Simulation summary

compound  symmetry  method  result
monoclinic GeSiO$_4$  No. 7  PBEsol  lattice parameter a 5.034 angstrom; b lattice parameter 7.060 angstrom; cell parameter along the c axis 5.151 angstrom; calculated density 2.989 g cm⁻³; ⟨d$_{NN}$⟩ 1.666 angstrom; conventional unit cell angle β 90.53 degrees
trigonal Nb$_2$WMoS$_8$  No. 156  r²SCAN+D3(BJ)  lattice parameter a 3.249 angstrom; cell parameter along the c axis 24.46 angstrom; calculated density 5.363 g cm⁻³; ⟨d$_{NN}$⟩ 2.435 angstrom; distance from molybdenum to the closest atom in its first coordination shell 2.418 angstrom; maximum distance from Mo to its first-shell neighbors 2.420 angstrom